Task: estimate the rev-vdW-DF2 result for HF on O-precovered Mo(110) (8.0 O/nm²) (1.12 nm² cell).
Answer: shortest interfacial F–Mo bond, adsorbate F to surface Mo 2.40 Å and F-H bond length of the adsorbed species 1.00 Å